Calculations on Ag on B's site in h-BN (space group P63/mmc) with r2SCAN+rVV10 (remark: the spin is unsure) yield a number of unpaired electrons (q = 0) of 2, a number of unpaired electrons (q = -1) of 1 and a number of unpaired electrons (q = -2) of 0.0.
With r2SCAN+rVV10, we obtain for a Ni-on-Mo substitution (NiMo) in 2H-MoS2 (space group P63/mmc) a number of unpaired electrons (q = +1) of 1 and a m_loc(Ni), q = +1, PAW-sphere projection of 0.07 μ_B.